DFT results

r2SCAN meta-GGA run on CaHgO₂ (P6₃/mmc, No. 194) (remark: doubtful: two programs disagree under PBEsol) finished: mean nearest-neighbor separation = 2.065 angstrom
r2SCAN meta-GGA run on CuNbO₃ (C2/m, No. 12), +2.4% biaxial strain in the (001) plane, other dimensions held finished: mean nearest-neighbor separation = 1.848 angstrom, distance from oxygen to the closest atom in its first coordination shell = 1.789 angstrom, maximum distance from O to its first-shell neighbors = 2.104 angstrom
DFT (PBEsol) run on Zr2LiAu (P4/mmm), on the lattice of Zr2PdAu finished: mean nearest-neighbor separation = 2.927 angstrom, avg. NN distance at the Li site (12 neighbors) = 2.959 angstrom
DFT (PBEsol) run on CaInLaZn₃ (P3m1, No. 156), on the lattice of BaLaZn3In finished: mean nearest-neighbor separation = 2.945 angstrom, avg. NN distance at the Ca site (14 neighbors) = 3.560 angstrom